Computed values

At the PBEsol+DMFT level, ScVTa₂O₈ (P2) ((001) biaxial strain, ε = +1.5%) shows a largest lasting moment of a d shell in the paramagnet of 1.952 μB and a largest instantaneous moment of a d shell of 2.142 μB.